Calculated properties

PET-OMat-S (machine-learned potential) gives TiWPtAl5 (Pmm2, #25) a volume of 15 Å³ per atom.

DFT-HSE06 gives Mg2Sc2MoWO8 (C2/m, #12) (at 15 GPa) (remark: not the ground state) a lowest optical phonon at the zone centre (negative if imaginary) of -272.1 cm⁻¹.